| compound | space group | method | peak center of the strongest Raman line [cm⁻¹] | area % of the strongest Raman peak | differential Raman cross section per unit volume of the strongest line [×10⁻⁹ per cm per sr] | Raman efficiency (total) [×10⁻⁹ per cm per sr] | average high-frequency dielectric constant ε_∞ |
|---|---|---|---|---|---|---|---|
| BaTeF6 | Fdd2 | r2SCAN meta-GGA | 593 | 20 | 42 | 210 | 2.44 |